Calculated properties

Crystal, Case, Method, Result
pre-abstraction complex for Ti(CH3)Cl3 + SiH3 → Ti(CH3)Cl2 + SiH3Cl (gas phase), S = 1/2, ωB97X-D3(BJ), Ti-Cl distance (bond that the reaction breaks) 2.19 Å; Ti-Cl Mayer bond order (bond that the reaction breaks) 1.12; Si-Cl distance (bond that the reaction forms) 3.33 Å; Si-Cl Mayer bond order (bond that the reaction forms) 0.03
product complex of the gas-phase ligand exchange Ti(N(CH3)2)2Cl2 + Zn(C2H5)2 → Ti(N(CH3)2)2(C2H5)Cl + Zn(C2H5)Cl, singlet spin state, ωB97X-D3(BJ), Ti-Cl distance (bond that the reaction breaks) 2.56 Å; Ti-Cl Mayer bond order (bond that the reaction breaks) 0.58; Zn-C distance (bond that the reaction breaks) 4.37 Å; Zn-C Mayer bond order (bond that the reaction breaks) 0.00; Ti-C distance (bond that the reaction forms) 2.06 Å; Ti-C Mayer bond order (bond that the reaction forms) 1.18